DFT results

formula; symmetry; system; theory; remark; result
2H-molybdenum disulfide; P63/mmc; nitrogen at the sulfur position paired with niobium at the molybdenum position (N_S–Nb_Mo), 2H polytype, at the measured lattice, charge 0, Cs symmetry, local vibrational mode: the highest of 4; r2SCAN; -; isotopic shift in harmonic frequency on replacing the defect's ¹⁴N with ¹⁵N -17.8 cm⁻¹
gaseous NBr2; -; -; ωB97M-V//PBE0-D3(BJ); -; ground-state spin multiplicity, M = 2S + 1 2
wurtzite AlN with oxygen substituted on 6.25% of anion sites and a compensating cation-vacancy concentration of 2.08% of cation sites; -; (0001) film at +1% biaxial strain, Al47N45O3 cell, single domain; r2SCAN; not checked against measurements; "e33 piezoelectric coefficient 1.62 C m⁻²; e31 piezoelectric coefficient -0.58 C m⁻²; e15 piezoelectric coefficient -0.24 C m⁻²; effective piezoelectric stress coefficient e31,f of a clamped film -1.07 C m⁻²"
wurtzite GaN; P63mc; Cd on Ga's site next to a vacancy of N, net spin 1 μB at charge +1 and 0 μB at charge 0; HISS; one charge is never the lowest (negative U); "generalized coordinate change ΔQ, charge states +1/0 3.69 amu^½ Å; largest atom displacement on changing charge state, +1/0 0.22 Å"
wurtzite-type ZnO(10-10), clean surface; -; reaction ZnCl2(NH3)* + NH3(g) → ZnCl2(NH3)2* at a top Zn atom (originally bonded to 3 O), 1.34 nm² cell; RPBE//r²SCAN+rVV10; "not checked against measurements; a state may be metastable"; energy of reaction for ligand uptake -0.72 eV
oxygen vacancy (V_O) in amorphous indium gallium zinc oxide with In:Ga:Zn = 2:3:1; -; 174-atom sample no. 1; HSE06 + transition-state theory with r²SCAN prefactors; "a learned potential made the glass; not checked against measurements"; "activation energy for defect diffusion (charge +2, 100–400 °C) 1.69 eV; log10 of the frequency factor D_0 for diffusion in cm²/s, charge +2, 100–400 °C -0.9"
gaseous C2F6; -; name: hexafluoroethane; binary-encounter-Bethe (BEB) theory on Hartree-Fock orbitals with an ωB97M-V threshold; "not checked against measurements; its ionization threshold is unsure"; "electron-impact total ionization cross section (TICS) at 15 eV 0.0285 Å²; electron-impact total ionization cross section (TICS) at 20 eV 0.283 Å²; electron-impact total ionization cross section (TICS) at 30 eV 2.37 Å²; electron-impact total ionization cross section (TICS) at 50 eV 5.43 Å²; electron-impact total ionization cross section (TICS) at 70 eV 6.96 Å²; electron-impact total ionization cross section (TICS) at 100 eV 7.87 Å²"
isolated system of one neutral chromium atom and one neutral antimony atom; -; lowest electronic state found; scalar-relativistic r²SCAN; -; "HOMO level at 0.3 Å separation -4.29 eV; HOMO level at 0.35 Å separation -4.81 eV; HOMO level at 0.4 Å separation -4.73 eV; HOMO level at 0.45 Å separation -4.80 eV; HOMO level at 0.5 Å separation -5.27 eV; HOMO level at 0.6 Å separation -4.42 eV"
bare TiN(100); -; "reaction [C2H5O]* + RuCp2 → C5H5* + [C2H5O]Ru(C5H5) (RuCp2 = bis(cyclopentadienyl)ruthenium) at a full inhibitor layer of ethanol (bound by EtOH → C2H5O* + ½ H2; 6.7 per nm²), less one molecule per cell,, 1.78 nm² cell"; r²SCAN+rVV10; "not checked against measurements; a lower path may exist; from a constrained structure, not a true saddle; its electronic state is in doubt"; activation energy E_a referenced to the adsorbed state 4.78 eV
an O vacancy near the interface of monoclinic HfO2(001) on amorphous SiO2; -; 2.6 Å into the monoclinic HfO2 from interface 2, at a site bonded to 4 Hf; TASK; "one site in one model; the same calculation in HSE06 missed its lab check"; effective correlation energy U_eff at charge state +1 0.12 eV
dissociative electron attachment to gas-phase PH2(CF3) forming CF3⁻ and PH2; -; -; r²SCAN-D4//ωB97X-D3(BJ); not checked against measurements; thermochemical threshold at 0 K 1.31 eV
gas-phase dissociation Si(CH2Ph)(OMe)3 → Si(OMe)3 + CH2Ph; -; -; B2GP-PLYP-D3(BJ)//ωB97X-D3(BJ); "not checked against measurements; spin-contaminated"; D_0 3.74 eV
aniline adsorbed on Si0.5Ge0.5(100)-(2×1), with one Cl on each dimer atom; -; coverage 0.82 per nm², intact; ωB97M-V//r²SCAN+rVV10; "not checked against measurements; one random arrangement of the alloy"; adsorption energy, defined as E(adsorbate/surface) − E(surface) − E(free adsorbate) -0.55 eV
HF adsorbed on the Rh(111) surface precovered with 13.9 × 10^14 F atoms/cm²; -; 1.01 nm² cell; rev-vdW-DF2; an adsorbed state may be short-lived; "Bader charge on the adsorbate (net) 0.02 e; Δφ on adsorption -0.28 eV; largest harmonic frequency of the adsorbed species 3130 cm⁻¹"
Si(001)–Si4O5N2 interface; -; "N atom (bonded to 3 Si at 1.70 to 1.72 Å; 4.7 Å from the defect's centre; 3.7 Å into the amorphous Si4O5N2 from the interface) at interstitial H (charge -1; 4.2 Å into the amorphous Si4O5N2 from the interface) in a stack"; r²SCAN ΔSCF on HSE06 geometries; "atoms' shifts narrowly missed their lab check; one small model of the interface"; N 1s core-level shift relative to the same atom in the defect-free structure -0.35 eV
SiH3Cl adsorbed on Si-terminated CoSi2(111) precovered with 5.4 SiCl per nm²; -; 1.12 nm² cell; rev-vdW-DF2; -; "d(Si–H) in the adsorbate 1.49 Å; d(Si–Cl) in the adsorbate 2.08 Å"